Simulation summary

Measurements on TiCoSb (half-Heusler, F-43m) find a Young's modulus of 196 GPa (polycrystal, spark plasma sintered, PEM). We ran HSE06 on TiCoSb (P4/nmm, No. 129) and found that its GH is 71.27 GPa, its Hill-averaged Young's modulus is 185.6 GPa, its elastic tensor component C11 is 240.0 GPa, its elastic tensor component C12 is 114.6 GPa, its elastic tensor component C13 is 99.50 GPa and its elastic tensor component C33 is 302.0 GPa.
When TiAg2 (P6/mmm) is calculated with EAM (force field), the GH is 31.45 GPa, the Hill-averaged Young's modulus is 86.54 GPa, the elastic tensor component C11 is 174.0 GPa, the elastic tensor component C12 is 101.0 GPa, the elastic tensor component C13 is 66.48 GPa and the elastic tensor component C33 is 230.5 GPa.
We ran PET-OMAD-S+D3(BJ) (machine-learned potential) on Mg6ZrO8 (Fm-3m, No. 225) and found that its GH is 97.83 GPa, its Hill-averaged Young's modulus is 236.6 GPa, its elastic tensor component C11 is 234.8 GPa, its elastic tensor component C12 is 85.95 GPa, its elastic tensor component C44 is 117.5 GPa and its Poisson's ratio (Voigt–Reuss–Hill average) is 0.209.
When YK2BiSeS3 (Pm, No. 6) is calculated with PBEsol, the GH is 25.68 GPa, the Hill-averaged Young's modulus is 64.03 GPa, the Poisson's ratio (Voigt–Reuss–Hill average) is 0.247, the longitudinal wave velocity of the polycrystalline aggregate is 4.214 km/s and the speed of sound (shear waves, polycrystal) is 2.443 km/s.
When Mg2In2I3BrCl2 (Fmmm, No. 69) is calculated with MACE-MPA-0 (machine-learned potential), the GH is 12.44 GPa, the Hill-averaged Young's modulus is 32.19 GPa, the maximum phonon frequency at Γ (simulation cell) is 331.4 1/cm, the Poisson's ratio (Voigt–Reuss–Hill average) is 0.294, the longitudinal wave velocity of the polycrystalline aggregate is 3.199 km/s and the speed of sound (shear waves, polycrystal) is 1.727 km/s.
When La2PdSi (Amm2, No. 38) is calculated with SevenNet-0 (machine-learned potential), the GH is 14.75 GPa, the Hill-averaged Young's modulus is 41.01 GPa, the Poisson's ratio (Voigt–Reuss–Hill average) is 0.391, the longitudinal wave velocity of the polycrystalline aggregate is 3.554 km/s, the speed of sound (shear waves, polycrystal) is 1.507 km/s and the Debye temperature (elastic) is 170.4 K.
When H2GaCl5 (P1) is calculated with rVV10, the GH is 5.18 GPa, the Hill-averaged Young's modulus is 12.97 GPa and the Poisson's ratio (Voigt–Reuss–Hill average) is 0.252.
When CaNiRuSi2 (I-4m2, No. 119) is calculated with MACE-MPA-0 (machine-learned potential), the GH is 56.44 GPa, the Hill-averaged Young's modulus is 144.3 GPa, the elastic tensor component C11 is 180.9 GPa, the elastic tensor component C12 is 69.27 GPa, the elastic tensor component C13 is 78.16 GPa and the elastic tensor component C33 is 162.3 GPa.
When YScAu2O6 (P2/m, No. 10) is calculated with SevenNet-0 (machine-learned potential), the GH is 35.62 GPa, the Hill-averaged Young's modulus is 96.89 GPa, the Poisson's ratio (Voigt–Reuss–Hill average) is 0.360, the longitudinal wave velocity of the polycrystalline aggregate is 4.712 km/s, the speed of sound (shear waves, polycrystal) is 2.204 km/s and the Debye temperature (elastic) is 305.6 K.
When Hg5SeTe4 (R3m) is calculated with PBEsol, the GH is 13.82 GPa, the Hill-averaged Young's modulus is 37.46 GPa, the elastic tensor component C11 is 66.29 GPa, the elastic tensor component C12 is 33.97 GPa, the elastic tensor component C13 is 29.37 GPa and the elastic tensor component C33 is 71.15 GPa.
When zincblende MgSe is calculated with PET-OMAD-S (machine-learned potential), the GH is 11.17 GPa, the Hill-averaged Young's modulus is 30.89 GPa, the elastic tensor component C11 is 52.17 GPa, the elastic tensor component C12 is 40.16 GPa, the elastic tensor component C44 is 16.90 GPa and the maximum phonon frequency at Γ (simulation cell) is 301.8 1/cm.
We ran PET-OMat-S (machine-learned potential) on SrCaPd2Au8 (Imm2) and found that its GH is 32.20 GPa, its Hill-averaged Young's modulus is 87.06 GPa, its maximum phonon frequency at Γ (simulation cell) is 190.1 1/cm, its E_mix (ref. SrPdAu4 and CaPdAu4, both P-6m2) is -1.415 meV atom⁻¹, its Poisson's ratio (Voigt–Reuss–Hill average) is 0.352 and its longitudinal wave velocity of the polycrystalline aggregate is 3.331 km/s.
We ran PET-MAD-S 1.6 (machine-learned potential) on InGaAl2P2Sb2 (Pm) and found that its GH is 31.59 GPa, its Hill-averaged Young's modulus is 80.46 GPa, its maximum phonon frequency at Γ (simulation cell) is 422.9 1/cm, its E_mix (ref. GaAlPSb and InAlPSb, both Pmc21) is 11.34 meV atom⁻¹, its Poisson's ratio (Voigt–Reuss–Hill average) is 0.274 and its Vickers hardness HV from an empirical formula is 4.770 GPa.
We ran PBEsol on VCoGe (F-43m) and found that its GH is 95.84 GPa, its Hill-averaged Young's modulus is 247.4 GPa, its elastic tensor component C11 is 318.9 GPa, its elastic tensor component C12 is 135.8 GPa and its elastic tensor component C44 is 98.82 GPa.
We ran SevenNet-l3i5 (machine-learned potential) on Mg2IrAl3 (R-3m) and found that its GH is 36.91 GPa, its Hill-averaged Young's modulus is 98.75 GPa, its elastic tensor component C11 is 131.6 GPa, its elastic tensor component C12 is 70.14 GPa, its elastic tensor component C13 is 83.37 GPa and its elastic tensor component C33 is 201.7 GPa.
When VNi2Al2Ga (I4/mmm, No. 139) is calculated with PET-OMat-S (machine-learned potential), the GH is 65.91 GPa, the Hill-averaged Young's modulus is 172.7 GPa, the maximum phonon frequency at Γ (simulation cell) is 369.5 1/cm, the E_mix (ref. VNi2Al3 and VNi2Ga3, both P4/mmm) is -18.26 meV atom⁻¹, the Poisson's ratio (Voigt–Reuss–Hill average) is 0.310 and the longitudinal wave velocity of the polycrystalline aggregate is 6.157 km/s.
When AuCuF6 (R-3, No. 148) is calculated with LDA (remark: doubtful: it relaxed to a cell whose proportions differ from the given one's by over 8%), the GH is 21.25 GPa, the Hill-averaged Young's modulus is 55.44 GPa, the elastic tensor component C11 is 64.15 GPa, the elastic tensor component C12 is 22.60 GPa, the elastic tensor component C13 is 47.28 GPa and the elastic tensor component C33 is 101.9 GPa.
When Zr2Ge (I4/mcm) is calculated with PET-OMat-S (machine-learned potential), the GH is 84.02 GPa, the Hill-averaged Young's modulus is 204.3 GPa, the elastic tensor component C11 is 212.9 GPa, the elastic tensor component C12 is 62.87 GPa, the elastic tensor component C13 is 71.94 GPa and the elastic tensor component C33 is 242.7 GPa.
We ran PET-OMAD-S (machine-learned potential) on Mg2ZnCd3Se4Te2 (Cm, No. 8) and found that its GH is 14.40 GPa, its Hill-averaged Young's modulus is 39.10 GPa, its maximum phonon frequency at Γ (simulation cell) is 301.3 1/cm, its E_mix (ref. MgZn2Se2Te and MgCd2Se2Te, both P3m1) is 6.124 meV atom⁻¹, its Poisson's ratio (Voigt–Reuss–Hill average) is 0.357 and its longitudinal wave velocity of the polycrystalline aggregate is 3.621 km/s.
When Sn2Ta3SbO12 (P1, No. 1) is calculated with MACE-MPA-0 (machine-learned potential), the GH is 57.97 GPa, the Hill-averaged Young's modulus is 145.2 GPa, the maximum phonon frequency at Γ (simulation cell) is 860.1 1/cm, the E_mix (ref. SnSb2O6 and SnTa2O6, both C2/c) is -4.726 meV atom⁻¹, the Poisson's ratio (Voigt–Reuss–Hill average) is 0.253 and the longitudinal wave velocity of the polycrystalline aggregate is 4.840 km/s.
We ran PBEsol on RbPtO6I (P312, No. 149) and found that its GH is 25.26 GPa, its Hill-averaged Young's modulus is 65.91 GPa, its elastic tensor component C11 is 160.8 GPa, its elastic tensor component C12 is 82.43 GPa and its elastic tensor component C13 is 20.00 GPa.
We ran PET-MAD-S 1.6 (machine-learned potential) on Y4AsBi3 (Cmmm, No. 65) and found that its GH is 33.12 GPa, its Hill-averaged Young's modulus is 82.63 GPa, its maximum phonon frequency at Γ (simulation cell) is 168.2 1/cm, its Poisson's ratio (Voigt–Reuss–Hill average) is 0.247, its longitudinal wave velocity of the polycrystalline aggregate is 3.657 km/s and its speed of sound (shear waves, polycrystal) is 2.118 km/s.
When Mg2Ta2O7 (Fd-3m) is calculated with PBEsol, the GH is 90.83 GPa, the Hill-averaged Young's modulus is 225.2 GPa, the elastic tensor component C11 is 275.1 GPa, the elastic tensor component C12 is 78.86 GPa and the elastic tensor component C44 is 86.29 GPa.
When Hg2ZnSSe2 (Imm2) is calculated with MACE-MPA-0 (machine-learned potential), the GH is 15.78 GPa, the Hill-averaged Young's modulus is 42.40 GPa, the Poisson's ratio (Voigt–Reuss–Hill average) is 0.344, the longitudinal wave velocity of the polycrystalline aggregate is 3.135 km/s, the speed of sound (shear waves, polycrystal) is 1.530 km/s and the Debye temperature (elastic) is 170.7 K.
When AgHg2InSe3S (Cm, No. 8) is calculated with PBEsol, the GH is 13.74 GPa, the Hill-averaged Young's modulus is 37.49 GPa, the maximum phonon frequency at Γ (simulation cell) is 269.2 1/cm, the E_mix (ref. AgHg2InS4 and AgHg2InSe4, both Cm) is 8.953 meV atom⁻¹, the Poisson's ratio (Voigt–Reuss–Hill average) is 0.364 and the longitudinal wave velocity of the polycrystalline aggregate is 3.067 km/s.
We ran MACE-MPA-0 (machine-learned potential) on Ti4IrRh (P4/mmm, No. 123) and found that its GH is 78.99 GPa, its Hill-averaged Young's modulus is 210.2 GPa, its elastic tensor component C11 is 307.2 GPa, its elastic tensor component C12 is 164.1 GPa, its elastic tensor component C13 is 154.8 GPa and its elastic tensor component C33 is 297.9 GPa.
When Ti2TaAl3 (Cmmm, No. 65) is calculated with PBEsol, the GH is 75.73 GPa, the Hill-averaged Young's modulus is 191.4 GPa, the Poisson's ratio (Voigt–Reuss–Hill average) is 0.264, the longitudinal wave velocity of the polycrystalline aggregate is 6.157 km/s, the speed of sound (shear waves, polycrystal) is 3.489 km/s and the Debye temperature (elastic) is 459.2 K.
When LuGdO4 (Cm, No. 8) is calculated with SevenNet-0 (machine-learned potential), the GH is 45.70 GPa, the Hill-averaged Young's modulus is 122.6 GPa, the Poisson's ratio (Voigt–Reuss–Hill average) is 0.342, the longitudinal wave velocity of the polycrystalline aggregate is 4.717 km/s, the speed of sound (shear waves, polycrystal) is 2.313 km/s and the Debye temperature (elastic) is 330.3 K.
We ran MACE-MPA-0 (machine-learned potential) on NbNi5 (Cmmm, No. 65) and found that its GH is 95.58 GPa, its Hill-averaged Young's modulus is 249.1 GPa, its Poisson's ratio (Voigt–Reuss–Hill average) is 0.303, its longitudinal wave velocity of the polycrystalline aggregate is 6.156 km/s, its speed of sound (shear waves, polycrystal) is 3.273 km/s and its Debye temperature (elastic) is 475.8 K.
When TiCrN (P4/nmm) is calculated with PET-OMat-S (machine-learned potential), the GH is 147.0 GPa, the Hill-averaged Young's modulus is 365.4 GPa, the elastic tensor component C11 is 418.0 GPa, the elastic tensor component C12 is 139.8 GPa, the elastic tensor component C13 is 134.2 GPa and the elastic tensor component C33 is 483.7 GPa.
When CoRh3O8 (R-3m, No. 166) is calculated with rVV10 (remark: doubtful), the GH is 33.09 GPa, the Hill-averaged Young's modulus is 87.32 GPa, the elastic tensor component C11 is 294.1 GPa, the elastic tensor component C12 is 105.5 GPa, the elastic tensor component C13 is 31.23 GPa and the elastic tensor component C33 is 55.30 GPa.
When V3Te4 (P63/m, No. 176) is calculated with PET-MAD-S 1.6 (machine-learned potential), the GH is 30.76 GPa, the Hill-averaged Young's modulus is 76.92 GPa, the elastic tensor component C11 is 73.88 GPa, the elastic tensor component C12 is 31.35 GPa, the elastic tensor component C13 is 38.75 GPa and the elastic tensor component C33 is 106.4 GPa.